[HSE06] Al, slab model of the (0001) surface, thickness ≈ 14 Å: work function = 4.08 eV
[HSE06] intermetallic CoNi₄Al₅ in No. 12: electronic DOS in a window of about ±0.2 eV centered on the Fermi energy = 0.320 states/eV per atom
[BEEF-vdW] nickel gallium silicide (Ni₅Ga₂Si) in No. 139, V_Si⁰ center, calculated in a cell of 32 atoms (remark: doubtful: the average over energy may be far from the value at the Fermi level itself, and can even change the other way): electronic DOS in a window of about ±0.4 eV centered on the Fermi energy = 0.783 states/eV per atom
[r2SCAN] intermetallic Sc₃RuAg₂ in No. 123, (110)-oriented surface, 4.6 Å thick layer: work function = 3.52 eV